Computed values

When Pt5PdCo2 in I4/mmm (-1.2% strain applied along the [001] axis) is calculated with PBEsol+DMFT, the largest lasting moment of a d shell in the paramagnet is 1.742 μB, the largest instantaneous moment of a d shell is 1.968 μB and the mass enhancement of the quasiparticles is 3.885.
When V2HfSnS8 in P2/m (at the lattice parameters of SnHfNb2S8) is calculated with PBEsol+DMFT, the largest lasting moment of a d shell in the paramagnet is 1.249 μB, the largest instantaneous moment of a d shell is 2.014 μB and the mass enhancement of the quasiparticles is 1.948.
We ran PBEsol+DMFT on Al2NiTa in P4/mmm and found that its largest lasting moment of a d shell in the paramagnet is 0.034 μB, its largest instantaneous moment of a d shell is 0.921 μB and its mass enhancement of the quasiparticles is 1.057.
We ran PBEsol+DMFT on RuTiSr2O6 in Fm-3m and found that its largest lasting moment of a d shell in the paramagnet is 1.524 μB and its largest instantaneous moment of a d shell is 1.974 μB.
When zincblende MnTe (at the lattice parameters of MgTe) is calculated with PBEsol+DMFT, the largest lasting moment of a d shell in the paramagnet is 4.835 μB and the largest instantaneous moment of a d shell is 4.851 μB.
When Ta4TiN5 in P-6m2 is calculated with PBEsol+DMFT, the largest lasting moment of a d shell in the paramagnet is 0.238 μB, the largest instantaneous moment of a d shell is 1.427 μB and the mass enhancement of the quasiparticles is 1.209.
We ran PBEsol+DMFT on hexagonal NbB2 and found that its largest lasting moment of a d shell in the paramagnet is 0.079 μB, its largest instantaneous moment of a d shell is 1.678 μB and its mass enhancement of the quasiparticles is 1.062.
When MnCd2I6 in P-31m is calculated with PBEsol+DMFT, the largest lasting moment of a d shell in the paramagnet is 4.868 μB and the largest instantaneous moment of a d shell is 4.881 μB.
When AlV6Sb in Pm-3 is calculated with PBEsol+DMFT, the largest lasting moment of a d shell in the paramagnet is 0.358 μB, the largest instantaneous moment of a d shell is 1.932 μB and the mass enhancement of the quasiparticles is 1.373.
When PdNbTiHf in P4mm is calculated with PBEsol+DMFT, the largest lasting moment of a d shell in the paramagnet is 0.159 μB, the largest instantaneous moment of a d shell is 1.768 μB and the mass enhancement of the quasiparticles is 1.131.
We ran PBEsol+DMFT on TiPtHg in P4/nmm and found that its largest lasting moment of a d shell in the paramagnet is 0.231 μB, its largest instantaneous moment of a d shell is 1.626 μB and its mass enhancement of the quasiparticles is 1.190.
We ran PBEsol+DMFT on MnGa2 in P4/mmm and found that its largest lasting moment of a d shell in the paramagnet is 1.500 μB, its largest instantaneous moment of a d shell is 2.403 μB and its mass enhancement of the quasiparticles is 3.396.